Simulation summary

Formula	Symmetry	Theory	Remark	Formation energy [eV per atom]
ordered KTa$_{0.5}$Nb$_{0.5}$O$_3$	P4/mmm, tetragonal	DFT-PBE	doubtful: it includes the strain energy of another functional's geometry	-2.57
AuCo$_6$Ge$_4$	R-3m, rhombohedral	DFT-PBE	-	0.00